Computed values

formula & space group & case & functional & remark & energy of substitution [eV] \\
\hline
LiTCB (LiBC$_4$N$_4$) & P-43m, cubic & substitutional gallium impurity at the boron site, 1 out of 4 & PBEsol & - & 1.35 \\
CdAg$_4$Ge$_2$S$_7$ & Cc, monoclinic & substitutional nickel impurity at the silver site (site 4 of 4), 1 out of 8 & HSE06 & doubtful: it includes the strain energy of another functional's geometry & -0.31 \\
dibismuth tetroxide (BiO$_2$) & P-1, triclinic & substitutional ruthenium impurity at the bismuth site (6-fold site), 1 out of 12 & r2SCAN+D3(BJ) & - & -0.19 \\
disilver hydrogen phosphate (Ag$_2$HPO$_4$) & P3$_1$12, trigonal & substitutional lead impurity at the silver site (5-fold site), 1 out of 6 & PBEsol & - & -0.98 \\
Co$_2$CaSiP & I4mm, tetragonal & substitutional rhodium impurity at the cobalt site, 1 out of 10 & PBEsol & - & -0.41 \\
Al$_7$Cu$_2$Sc$_3$ & C2/m, monoclinic & substitutional tin impurity at the aluminum site (6-fold site), 1 out of 21 & r2SCAN & - & 0.76 \\
lanthanum(III) tungstate (La$_2$W$_3$O$_{12}$) & C2/c, monoclinic & substitutional ruthenium impurity at the tungsten site (4-fold site), 1 out of 6 & TM & doubtful: it includes the strain energy of another functional's geometry & 6.03 \\
Ni$_3$CuSr$_2$Sb$_4$ & C222, orthorhombic & substitutional cobalt impurity at the nickel site (5-fold site), 1 out of 9 & HSE06 & - & 1.05 \\